{"compound": "lithium silver ruthenium hydride LiAgRuH6", "space_group": "P-6m2, #187", "method": "r2SCAN", "enthalpy of formation [eV/atom]": 0.18}
{"compound": "KMg4As3", "space_group": "R-3m", "method": "r2SCAN", "enthalpy of formation [eV/atom]": -0.80}